Simulation summary

1. HfZr$_2$SSe$_5$ (space group Cm, monoclinic): rVV10 bulk modulus 36 GPa
2. Fr2AgBiCl6 (space group Fm-3m): PBEsol bulk modulus 30 GPa
3. Y$_6$Zn$_4$InGa (space group C2/m, monoclinic): PET-OMAD-S (machine-learned potential) bulk modulus 61 GPa
4. TaRuCoMg (space group F$\bar{4}$3m, cubic): PET-OMat-S (machine-learned potential) bulk modulus 186 GPa